r2SCAN run on rhombohedral GaF3 finished: highest LO frequency of the IR-active modes = 666 1/cm
r2SCAN run on Sr2BiAuO6 [C2/m] finished: highest LO frequency of the IR-active modes = 692 1/cm